Simulation summary

compound	system	theory	remark	result
decomposition of surface-bound HCOOH to surface-bound CHOH and O on Ir(111) with 7.8 coadsorbed Cl atoms per nm²	supercell area of 1.03 nm²	RPBE//rev-vdW-DF2	the layer rearranges into a higher form than its reference, and a lower one may exist; the search may have missed a lower arrangement of the layer; it binds differently on the clean surface	energy of the transition state less that on the clean surface, both relative to the gas 1.51 eV
a free-standing (111) film of 6 cation layers cut from monoclinic (P21/c) ZrO2	bare, doped with 1 Al for Zr and 1 interstitial H per 49 Å² cell, dopants in the second cation layer	one-shot HSE06 on r²SCAN+rVV10 orbitals and geometries	not checked against measurements; the k-mesh can miss a band edge	ionisation energy (face near the dopants) 7.88 eV; ionisation energy (far face) 7.64 eV; electron affinity (face near the dopants) 2.65 eV; electron affinity (far face) 2.41 eV; calculated band gap (counting any surface states) 5.23 eV
amorphous 2:1:3 indium-gallium-zinc oxide	O atom (bonded to 2 In and 1 Zn; to 1 In, 1 Ga and 1 Zn without the defect; 2.88 Å from the defect) at an O vacancy (charge +2; the missing O was bonded to 1 Ga and 2 Zn; nearest metals Zn at 2.0 Å, Ga at 2.4 Å, Zn at 2.7 Å, Zn at 2.8 Å and Ga at 3.3 Å)	DFT (r2SCAN)	such values missed their lab check; a learned potential made the glass; includes a lasting rearrangement of the glass	quadrupole coupling C_Q of ¹⁷O 5.35 MHz; field-gradient asymmetry η 0.44
Hf–O bond cleavage in Hf(OH)F2-OHf(OH)3 (a cluster model of HfO2) by H3PO4 in aqueous solution	extra explicit waters: 3, etchant: 1 M, path: new group binds to the metal first	ωB97M-V/SMD//B3LYP-D4	this method missed its lab check; includes the metal's uptake of water; the metal may hold too few waters; forms with a further bridge, which can be much lower, were left out	Gibbs energy of the reactant complex relative to the separated reactants (25 °C) -117.9 kJ/mol; Gibbs energy of the first transition state relative to the separated reactants (Hf-O forms, 25 °C) -101.4 kJ/mol; Gibbs energy of the first intermediate relative to the separated reactants (with the bond whole and a new group other than water on the metal, 25 °C) -165.2 kJ/mol; Gibbs energy of the second intermediate relative to the separated reactants (with the bond whole and a new group other than water on the metal, 25 °C) -115.8 kJ/mol; Gibbs energy of the product complex relative to the separated reactants (25 °C) -142.8 kJ/mol